Calculations on CsBaCuBr4 (P21/m) with r²SCAN yield a bandgap (r2SCAN, SOC not included) of 3.04 eV.

With r²SCAN shifted to the HSE06 gap, we obtain for CaZnOSe (Pca21) an absorption threshold for vertical transitions at α = 1 μm⁻¹ of 3.15 eV, a theoretical absorption edge offset above E_g of 0.10 eV, an absorption threshold for vertical transitions at α = 10 μm⁻¹ of 4.08 eV, an α at 589 nm (direct transitions only) of 0.00 per μm and a limiting efficiency of a 0.5-micrometre-thick solar cell based on the direct absorption spectrum of 3.2 %.

Calculations on monoclinic PtBa6P2 (C2/m, #12) with r²SCAN+rVV10 yield a Ba 5p orbital occupancy per atom of 6.0, a Ba 5p-band center vs. E_F (occupied states) of -14.23 eV, a Pt 5d orbital occupancy per atom of 9.5, a Pt 5d-band center vs. E_F (occupied states) of -3.10 eV, a P 3p orbital occupancy per atom of 5.0 and a P 3p-band center vs. E_F (occupied states) of -1.91 eV.

With r²SCAN, we obtain for CaZr2Pd3 (P4/mmm) an imaginary dielectric function ε_2 (interband only) at 0.5 eV of 46, an imaginary dielectric function ε_2 (interband only) at 0.75 eV of 38, an imaginary dielectric function ε_2 (interband only) at 1 eV of 24, an imaginary dielectric function ε_2 (interband only) at 1.25 eV of 17, an imaginary dielectric function ε_2 (interband only) at 1.5 eV of 13 and an imaginary dielectric function ε_2 (interband only) at 2 eV of 12.

With r²SCAN+SOC, we obtain for triclinic CdH10C8O12 (P-1, #2) a VB spin splitting of 0.00 meV, a spin-splitting parameter α of the valence band of 0.00 eV Å, a CB spin splitting of 0.00 meV and a conduction-band spin-splitting coefficient α of 0.00 eV Å.

Calculations on cubic Ir4MgSc (F-43m, #216) with r²SCAN yield an Ir–Ir nearest-neighbor distance of 2.59 Å, a minimum magnesium–iridium bond distance d_min of 3.04 Å and a minimum scandium–iridium bond distance d_min of 3.04 Å.

Calculations on monoclinic Zr2HfC2 (C2/c, #15) with r²SCAN yield an average partial charge on hafnium by Bader partitioning of 1.42 e, an average partial charge on zirconium by Bader partitioning of 1.52 e and an average partial charge on carbon by Bader partitioning of -2.23 e.

Calculations on triclinic BaCuO4 (P-1, #2) with r²SCAN shifted to the HSE06 gap yield a theoretical absorption edge offset above E_g of 0.12 eV, an absorption threshold for vertical transitions at α = 10 μm⁻¹ of 2.80 eV, an α at 589 nm (direct transitions only) of 0.00 per μm and a limiting efficiency of a 0.5-micrometre-thick solar cell based on the direct absorption spectrum of 8.3 %.

Calculations on orthorhombic Ca3BCNBr2 (Pnma, #62) with HSE yield a theoretical direct band gap of 3.15 eV and a theoretical band gap with SOC of 3.15 eV.

With r²SCAN+rVV10, we obtain for orthorhombic Bi2Y3Se (Immm, #71) a theoretical band gap of 0.0 eV.

With r²SCAN, we obtain for monoclinic Sn2IrLa2 (C2/m, #12) an average interband ε₂ between 800 and 2500 nm of 29.

Calculations on rhombohedral Ta4TiS10 (R3m, #160) with r²SCAN+rVV10 yield a d ln μ/d ln V of the magnetic moment μ of 1.24 and a bulk modulus of elasticity of 36.9 GPa.

With r²SCAN+rVV10, we obtain for triclinic C17H14AuClN2 (P-1, #2) a C 2p orbital occupancy per atom of 2.8, a band center ε_2p − E_VBM of occupied C states of -5.15 eV, a Cl 3p orbital occupancy per atom of 5.6 and a band center ε_3p − E_VBM of occupied Cl states of -2.30 eV.

With r²SCAN, we obtain for tetragonal V5Ge2As (I4/mcm, #140) a minimum vanadium–germanium bond distance d_min of 2.42 Å and a minimum vanadium–arsenic bond distance d_min of 2.58 Å.

With r²SCAN, we obtain for monoclinic Pt5Ni4 (C2/m, #12) a heat of formation of -0.1 eV per atom.

Calculations on tetragonal Al2AgZr2 (P4/mbm, #127) with r²SCAN yield an average interband ε₂ between 800 and 2500 nm of 30.